ZrTi2Pt2NiGe3 in Cm by hybrid DFT (HSE06) -> energy of mixing from Ti3Pt2NiGe3 and Zr3Pt2NiGe3 in the Imm2 structure 15.95 meV/atom